Compound	Case	Functional	Remark	Quadrupole coupling C_Q of ¹¹⁵In [MHz]	Field-gradient asymmetry η
amorphous mixed oxide of indium, gallium and zinc in the atomic proportions 3:1:2	In atom (bonded to 5 O; to 6 O without the defect; 2.47 Å from the defect) at an O vacancy holding two H (charge +2; as one H on metal and a hydroxyl; the missing O was bonded to 4 In; nearest metals In at 2.0 Å, In at 2.2 Å, In at 2.3 Å, In at 2.5 Å and Ga at 3.5 Å)	r2SCAN	such values missed their lab check, which had only other elements; a learned potential made the glass; includes a lasting rearrangement of the glass	176	0.77